Simulation summary

hydroxylated m-HfO2(-111) with 2.3 terminal and 2.3 bridging OH groups per nm², band of the Hf-O stretch of OH bonded to Hf (one mode per cell) at the reacting site before the step O-H* + SiH3(NSi2H6) → O-SiH3* + disilazane, cell area 1.3 nm² by r2SCAN+rVV10 (remark: not checked against measurements; less sure, as it couples to atoms that were held) => infrared intensity I⊥ (per cell, field perpendicular to the surface plane) 26 km/mol
Q³ α-cristobalite SiO2(101) surface (4.9 SiOH nm⁻²), band of the bend of OH bonded to Si (the lower in wavenumber of 2 such; one mode per cell) at the reacting site after the step O-HfI3* + H2S → O-HfI2(SH)* + HI (earlier: HfI4 binds at O-H and loses I as HI), cell area 1.6 nm² by rev-vdW-DF2 (remark: not checked against measurements; the product may have lower forms) => infrared intensity I⊥ (per cell, field perpendicular to the surface plane) 79 km/mol
(0001) face of beta-Si3N4 carrying 6.0 NH2 sites and 6.0 NH sites per nm², band of the rock of CH3 bonded to N (mixed with the antisymmetric N-C stretch of CH3 bonded to N; the 2nd highest in wavenumber of 3 such; 2 modes per cell) at the reacting site after the step N-H* + HfCp(NMe2)3 → N-Hf(C5H5)(NMe2)2* + HNMe2, cell area 1.5 nm² by rev-vdW-DF2 (remark: not checked against measurements; the product may have lower forms) => infrared intensity I⊥ (per cell, field perpendicular to the surface plane) 3.7 km/mol
OH-terminated amorphous InGaZnO4 (6.9 OH nm⁻²), band of the Ga-O stretch of OH bonded to Ga (the higher in wavenumber of 2 such; one mode per cell) at the reacting site before the step O-H* + WF6 → O-WF5* + HF, cell area 1.2 nm² by rev-vdW-DF2 (remark: not checked against measurements; one small patch, and a learned potential made the glass) => infrared intensity I⊥ (per cell, field perpendicular to the surface plane) 24 km/mol
bare Rh(111), band of the Rh-C stretch of CH3 bonded to Al and Rh (one mode per cell) at the reacting site after the step AlMe3 → AlMe2* + Me*, 1.0 nm² cell by r2SCAN+rVV10 (remark: not checked against measurements; the product may have lower forms) => infrared intensity I⊥ (per cell, field perpendicular to the surface plane) 1.8 km/mol
pristine Ir(111) slab, band of the bend of CH bonded to two C and Ir (mixed with the C-C stretch of CH bonded to two C and Ir; the 3rd highest in wavenumber of 5 such; 2 modes per cell) at the reacting site before the step C5H5* + H* → CpH (earlier: CpH dissociates at a bond to H), cell area 1.0 nm² by PBEsol (remark: not checked against measurements) => infrared intensity I⊥ (per cell, field perpendicular to the surface plane) 0.2 km/mol
hydroxylated (0001) surface of α-Al2O3 at a bridging OH coverage of 15.3 nm⁻², band of the O-H stretch of weakly hydrogen-bonded OH bonded to two Al (3 modes per cell) at the reacting site after the step O-H* + HfBr4 → O-HfBr3* + HBr, cell area 1.4 nm² by r2SCAN+rVV10 (remark: not checked against measurements; the product may have lower forms) => infrared intensity I⊥ (per cell, field perpendicular to the surface plane) 290 km/mol
pristine Mo(110) slab, band of the C-C stretch of CH3 bonded to C (mixed with the rock of CH3 bonded to C; the 2nd highest in wavenumber of 3 such; one mode per cell) at the reacting site after the step SiH3(NiPr2) → SiH3* + NiPr2*, cell area 1.1 nm² by rev-vdW-DF2 (remark: not checked against measurements; the product may have lower forms) => infrared intensity I⊥ (per cell, field perpendicular to the surface plane) 0.0 km/mol
dimerized 2×1 (100) surface of Si0.5Ge0.5 with one hydrogen atom chemisorbed on each dimer atom, band of the skeletal bend at N bonded to two C and Hf (mixed with the skeletal bend at Hf bonded to three N and Si; 3 modes per cell) at the reacting site after the step Si-H* + Hf(NEtMe)4 → Si-Hf(NEtMe)3* + HNEtMe, cell area 1.2 nm² by rev-vdW-DF2 (remark: not checked against measurements; one random arrangement of the alloy; the product may have lower forms) => infrared intensity I⊥ (per cell, field perpendicular to the surface plane) 11 km/mol
bare GaN(10-10), band of the symmetric C-H stretch of CH3 bonded to Si (the higher in wavenumber of 2 such; 2 modes per cell) at the reacting site after the step SiMe3(NMe2) → SiMe3* + NMe2*, 1.0 nm² cell by PBEsol (remark: not checked against measurements; the product may have lower forms) => infrared intensity I⊥ (per cell, field perpendicular to the surface plane) 16 km/mol
H–Si(100)(2×1) with one Si–H bond per dimer atom, band of the Si-H stretch of SiH bonded to three Si (the higher in wavenumber of 2 such; one mode per cell) at the reacting site after the step Si-H* + Hf(NEt2)4 → Si-Hf(NEt2)3* + HNEt2, cell area 1.2 nm² by PBEsol (remark: not checked against measurements; the product may have lower forms; rough, from few k-points) => integrated IR absorption intensity per cell, summed over both in-plane polarisations 13 km/mol
(111) face of germanium with one hydrogen atom chemisorbed on each outermost atom, band of the antisymmetric deformation of CH3 bonded to N (mixed with the umbrella of CH3 bonded to N; 12 modes per cell) at the reacting site after the step Ge-H* + Hf(NMe2)4 → Ge-Hf(NMe2)3* + HNMe2, cell area 1.2 nm² by r2SCAN+rVV10 (remark: not checked against measurements; the product may have lower forms) => infrared intensity I⊥ (per cell, field perpendicular to the surface plane) 22 km/mol
(10-10) surface of AlN with one NH2 group bonded to each outermost aluminum and one hydrogen atom to each outermost nitrogen, band of the symmetric N-H stretch of hydrogen-bonded NH2 bonded to Al (2 modes per cell) at the reacting site after the step N-H* + N-Hf(NH2)3* → (N)2Hf(NH2)2* + NH3 (earlier: HfCl4 binds at N-H and loses Cl as HCl, then NH3 replaces the grafted group's Cl with NH2, releasing HCl (three times)), cell area 0.9 nm² by PBEsol (remark: not checked against measurements; the product may have lower forms) => infrared intensity I⊥ (per cell, field perpendicular to the surface plane) 27 km/mol
pristine Ru(0001) slab, band of the up-and-down vibration of H bonded to three Ru (the higher in wavenumber of 2 such; 3 modes per cell) at the reacting site after the step SiH2* → SiH* + H* (earlier: SiH4 dissociates at its bond to H, then the fragment gives H to the face), cell area 1.0 nm² by rev-vdW-DF2 (remark: not checked against measurements; one H had left the Si atom beforehand, which the equation doesn't show; the product may have lower forms) => infrared intensity I⊥ (per cell, field perpendicular to the surface plane) 0.7 km/mol
ZrO2(-111) (monoclinic, hydroxylated, 4.5 bridging OH/nm²), band of the Hf-Cl stretch of Cl bonded to Hf (mixed with the Hf-O stretch of O bonded to Hf and three Zr; one mode per cell) at the reacting site after the step O-H* + O-HfCl3* → (O)2HfCl2* + HCl (earlier: HfCl4 binds at O-H and loses Cl as HCl), cell area 1.3 nm² by PBEsol (remark: not checked against measurements; the product may have lower forms; less sure, as it couples to atoms that were held; rough, from few k-points) => integrated IR absorption intensity per cell, summed over both in-plane polarisations 6.0 km/mol